Calculated properties

Within TASK, H_i near SiO₂ on polar-face 4H-SiC (model 3) (0.1 Å into the amorphous SiO2 from interface 2, the C face, (000-1), of 4H-SiC against SiO2, bonded to 1 C at charge +1, bonded to 1 Si at charge -1) (remark: one site in one model; a metastable level in HSE06; its depth differs with its charge; the same calculation in HSE06 missed its lab check) is found to have a 0/-1 trap level above the valence band edge of 4H-SiC of 0.86 eV.